First-principles data

Within GGA-PBEsol, cubic perovskite CdCsBr3 is found to have a mean electron mass of 0.14 electron masses.